A neutral Bi vacancy (site 2 of 3) in Bi4O4Cl3Br (space group Amm2) (24-atom cell, from the pure elements) was studied in DFT-LDA (remark: doubtful: it includes the strain energy of another functional's geometry), where its E_form equals 8.09 eV. The (100) surface of NaYBi (space group I4/mmm) (6.7 Å film) was studied in WC, where its mean density of states in a window of roughly ±0.2 eV centred on EF equals 0.739 states/eV per atom.